DFT results

## AuMoV2 (P4/mmm)
HSEsol results
remark: without LO-TO splitting
ω_max(Γ): 301 cm^-1

## SnCsH (Ama2), shear strain of +1.5% between the [010] and [100] directions
DFT (LDA) results
remark: without LO-TO splitting
ω_max(Γ): 1517 cm^-1

## Al2La2Ca (Cmmm)
PET-MAD-S 1.6 (machine-learned potential) results
remark: without LO-TO splitting
ω_max(Γ): 304 cm^-1

## MnNa3H6 (R-3), -3.6% biaxial strain parallel to (11-20), zero out-of-plane strain
HSEsol results
remark: without LO-TO splitting
ω_max(Γ): 1879 cm^-1